We ran r2SCAN on an O atom (bonded to 2 In and 1 Ga; 2.74 Å from the defect) at interstitial H (charge -1; as H on metal; nearest metals Zn at 1.6 Å, In at 2.0 Å, Ga at 2.9 Å, Ga at 3.1 Å and In at 3.3 Å) in a-InGaZnO₄ at a low density of 5.24 g/cm³ (remark: such values missed their lab check; a learned potential made the glass; usually not the lowest form at this charge) and found that its electric quadrupole coupling constant C_Q of the O-17 nucleus is 5.16 MHz and its quadrupolar asymmetry parameter ηQ is 0.39.
When tricarbonyl(trimethylenemethane)ruthenium adsorbed on a full inhibitor layer of (tert-butyl)(dimethylamino)dimethylsilane (bound by SiMe2(tBu)(NMe2) + H* → SiC6H15* + C2H7N; 2.1 per nm²), less one molecule per cell, on amorphous SiO₂ surface with an OH density of 4.1 nm⁻² (A = 1.45 nm² per cell) is calculated with HSE06-D3(BJ)//r²SCAN+rVV10 (remark: not checked against measurements; one patch of a glass that a learned potential made; the slab has a lower form), the molecular adsorption energy (negative if bound) is -0.69 eV.
We ran transition-state theory on r²SCAN+rVV10 on the reaction MoCl5 → MoCl4* + Cl* at a full inhibitor layer of butanethiol (bound by BuSH → C4H9S* + ½ H2; 5.9 per nm²) on bare Mo(110) (1.54 nm² cell, gas at 10 Pa) (remark: not checked against measurements; each molecule is taken to wait as the bound ion; from a constrained structure, not a true saddle; the adsorbed precursor is ionized, so this holds only at about one per cell; the inhibitors move aside, over an unknown barrier; the product can fall back, so it assumes a further step that takes 1 s; the top may be a constrained point on the way into the layer; with estimated vibrations) and found that its log10(r_net / s⁻¹) per site at 250 °C, competing reactions neglected is -3.9, its log10(r_net / s⁻¹) per site at 400 °C, competing reactions neglected is -3.7 and its log10(r_net / s⁻¹) per site at 550 °C, competing reactions neglected is -5.6.
When the reaction H(surface) + HBr(g) → Br(surface) + H2(g) on Br-exchanged Si(100)-(2×1):H (one H per dimer atom) with 5.1 H per nm² converted to Br (surface area of 1.18 nm² per cell) is calculated with rev-vdW-DF2//r²SCAN+rVV10 (remark: r2SCAN+rVV10 missed its lab check on metals), the integral reaction energy at this coverage, averaged from zero coverage is -0.88 eV and the ΔEr averaged over the coverage interval starting at 3.4 nm⁻² and ending at this coverage is -0.81 eV.
When the reaction [C2H3O2]* + Ru(tmm)(CO)3 → [C2H3O2]Ru(tmm)(CO)2* + CO (Ru(tmm)(CO)3 = tricarbonyl(trimethylenemethane)ruthenium) at a full inhibitor layer of acetic acid (bound by AcOH + OH* → C2H3O2* + H2O; 6.7 per nm²) on amorphous HfO₂ surface with an OH density of 6.7 nm⁻² (10 Pa gas pressure, 1.19 nm² cell) is calculated with transition-state theory on rev-vdW-DF2//r²SCAN+rVV10 (remark: not checked against measurements; an unconfirmed saddle; one patch of a glass that a learned potential made; with estimated vibrations), the log10(r_net / s⁻¹) per site at 150 °C, competing reactions neglected is -17.1, the log10(r_net / s⁻¹) per site at 250 °C, competing reactions neglected is -14.0 and the log10(r_net / s⁻¹) per site at 350 °C, competing reactions neglected is -11.8.
When the gas-phase dissociative electron attachment e⁻ + pyrimidine → C4H3N2 (SMILES [c]1cncnc1) + H⁻ is calculated with ωB97M-V//ωB97X-D3(BJ) (remark: not checked against measurements), the thermochemical threshold at 0 K is 4.17 eV.
We ran r²SCAN+rVV10 on (1,3-cyclohexadiene)(p-cymene)ruthenium adsorbed on a full inhibitor layer of acetylacetone (enol) (bound by Hacac → C5H7O2* + ½ H2; 2.5 per nm²), less one molecule per cell, on clean (0001) surface of ruthenium (A = 1.57 nm² per cell) (remark: not checked against measurements) and found that its molecular adsorption energy (negative if bound) is -1.05 eV.
We ran rev-vdW-DF2 on Ti-doped W(100) (one substitutional dopant, site 3.1 Å below the surface) (remark: this method missed its lab check on pure metals) and found that its formation energy of substitutional Ti on the W site (referenced to the elemental solids) is -0.76 eV and its solute segregation energy (zero at the corresponding site 4.6 Å deep, negative where this site is more stable) is -0.29 eV.
When the gas-phase dissociative ionization e⁻ + BMe3 → BMe2 + CH3⁺ + 2 e⁻ is calculated with ωB97M-V//ωB97X-D3(BJ) (remark: not checked against measurements), the thermochemical threshold at 0 K is 14.22 eV.
We ran HSE06 on Tiᵢ in 4H-SiC (4H polytype, charge +3, spin 1/2, about Cs symmetry, nucleus: Ti with 6 C at 1.96 to 2.42 Å and 6 Si at 2.23 to 2.54 Å, part of the defect and with the most spin) (remark: not checked against measurements) and found that its quadrupole coupling constant eQV_zz/h for titanium-47 is 38.5 MHz and its electric field gradient asymmetry parameter is 0.48.
When migration of O along a Σ3 [11̄0](111) symmetric tilt grain boundary in fcc-Rh is calculated with r2SCAN (remark: this method missed its lab check), the O interstitial migration barrier along [11̄0] is 1.42 eV and the O interstitial migration barrier along [112̄] is 1.42 eV.
We ran r²SCAN+rVV10 on wurtzite-type GaN with boron substituted on 4.17% of the cation sites (film orientation (0001), +3% biaxial strain, Ga₄₆B₂N₄₈ simulation cell, one quasi-random structure) (remark: not checked against measurements) and found that its longitudinal wave velocity along the c axis at constant electric displacement is 7.92 km s⁻¹.
When aluminum impurity at the CSL Σ5 (310)[001] symmetric tilt boundary in fcc copper (Γ = 1/0.81 atoms/nm²) is calculated with r2SCAN (remark: not checked against measurements), the surface segregation energy from a substitutional site in bulk Cu, solute left at its as-cleaved site (negative if bound) is -0.04 eV.
We ran PBE0-D3(BJ)//ωB97X-D3(BJ) on the gas-phase reaction C6H5NH2 + cyclo[OSiH2OSiH2OSiH2] → C6H5NHSiH2OSiH2OSiH2OH (second reactant: a molecular model of a siloxane ring of three Si; surface modeled: silica) (remark: not checked against measurements) and found that its activation enthalpy at 298 K relative to the separated reactants on the singlet surface is 109.1 kJ mol⁻¹.
When the gas-phase ligand exchange SiH2Cl2 + SiH2Cl2 → SiHCl3 + SiH3Cl is calculated with ωB97M-V//ωB97X-D3(BJ) (remark: not checked against measurements), the activation enthalpy at 298 K relative to the separated reactants on the singlet surface is 170.3 kJ mol⁻¹.
We ran LDA on r²SCAN+rVV10 geometries on a freestanding (0001)-oriented α-Al₂O₃ (corundum structure, R3̄c) film 8 cation layers thick (HCl adsorbed on both surfaces at 1 per 20 Å² each, indexed to lattice parameters 4.8, 4.8 and 13.0 Å) (remark: not checked against measurements; sensitive to the arrangement of H) and found that its abs(E_vac(top face) − E_vac(bottom face)) is 0.00 eV.
We ran r²SCAN+rVV10 on rescaled rev-vdW-DF2 geometries on Pt in place of one Co atom 0.9 Å below the Co/Si-terminated CoSi(100) surface (remark: the same calculation in rev-vdW-DF2 missed its lab check on pure metals; the slab may have a lower magnetic state) and found that its solute segregation energy (zero at the corresponding site 4.3 Å deep, negative where this site is more stable) is -0.84 eV.